Formula  Space group  Case  Theory  Result
W2Nb3Si3C (10-10)  P63/mcm  -  RPBE  adsorption energy of H by RPBE -0.64 eV; adsorption energy of O by RPBE -0.84 eV; adsorption energy of H less that of O by RPBE 0.20 eV
Ru3Ge4As3 (211)  Im-3m  -  RPBE  adsorption energy of H by RPBE 0.04 eV
Ga2NiCoGe (11-20)  P3m1  -  RPBE  adsorption energy of H by RPBE -0.14 eV; adsorption energy of OH by RPBE 0.06 eV; adsorption energy of H less that of OH by RPBE -0.20 eV
LaLiSi (001)  P4/nmm  slab: large  RPBE  adsorption energy of H by RPBE 0.09 eV; adsorption energy of CO by RPBE -0.73 eV; adsorption energy of H less that of CO by RPBE 0.82 eV
NiPt3  R-3m  (0001) surface, slab: large  RPBE  adsorption energy of H by RPBE -0.13 eV; adsorption energy of O by RPBE 2.01 eV; adsorption energy of H less that of O by RPBE -2.14 eV
Pt7Ti (114)  I4/mmm  -  RPBE  adsorption energy of H by RPBE -0.41 eV; adsorption energy of CO by RPBE -1.42 eV; adsorption energy of H less that of CO by RPBE 1.01 eV
CuRh12NiMg8As12 (110)  Pm-3m  -  RPBE  adsorption energy of H by RPBE -0.69 eV; adsorption energy of CH3 by RPBE 0.38 eV; adsorption energy of H less that of CH3 by RPBE -1.07 eV
Ba3NiO4  Cmcm  (010) surface, slab: large  RPBE  adsorption energy of H by RPBE -0.70 eV
WBa4O7 (001)  P21  -  RPBE  adsorption energy of H by RPBE 0.36 eV
Bi2MoWTi4 (001)  P4/mmm  -  RPBE  adsorption energy of H by RPBE -0.63 eV
SnCa2O4 (111)  Pbam  -  RPBE  adsorption energy of H by RPBE -0.04 eV
Zn3Pt2Cs (100)  Cmcm  -  RPBE  adsorption energy of H by RPBE -0.12 eV
Sn4In2CuCo (010)  C2/m  slab: large  RPBE  adsorption energy of H by RPBE 0.35 eV
RhCoGe2 (101)  Pmn21  -  RPBE  adsorption energy of H by RPBE -0.25 eV; adsorption energy of S by RPBE -0.94 eV; adsorption energy of H less that of S by RPBE 0.69 eV
Ba3H  P6322  (11-20) surface  RPBE  adsorption energy of H by RPBE -0.60 eV; adsorption energy of NH2 by RPBE -0.78 eV; adsorption energy of H less that of NH2 by RPBE 0.18 eV
Pd35Hf7Te12 (010)  C2/m  -  RPBE  adsorption energy of H by RPBE -0.16 eV
Ga9Ge2BiAs6 (100)  C2  -  RPBE  adsorption energy of H by RPBE 0.04 eV; adsorption energy of OH by RPBE 0.08 eV; adsorption energy of H less that of OH by RPBE -0.04 eV
Cu31S16 (101)  P1  slab: large  RPBE  adsorption energy of H by RPBE 0.14 eV
SnNi3As (001)  Pnma  slab: large  RPBE  adsorption energy of H by RPBE -0.36 eV; adsorption energy of O by RPBE 0.87 eV; adsorption energy of H less that of O by RPBE -1.22 eV
Heusler MnRh2Ge (110)  Fm-3m  -  RPBE  adsorption energy of H by RPBE -0.52 eV; adsorption energy of S by RPBE -1.46 eV; adsorption energy of H less that of S by RPBE 0.94 eV
Sn2IrNi (11-20)  P-3m1  -  RPBE  adsorption energy of H by RPBE -0.54 eV
TaWS  P4/nmm  (001) surface, slab: large  RPBE  adsorption energy of H by RPBE 0.32 eV
Au2Ta2N (0001)  P-3m1  slab: large  RPBE  adsorption energy of H by RPBE 0.20 eV; adsorption energy of OH by RPBE 0.68 eV; adsorption energy of H less that of OH by RPBE -0.49 eV
Al20Ru11Ni11Te2 (001)  P-4m2  slab: large  RPBE  adsorption energy of H by RPBE 0.20 eV; adsorption energy of OOH by RPBE 4.53 eV; adsorption energy of H less that of OOH by RPBE -4.33 eV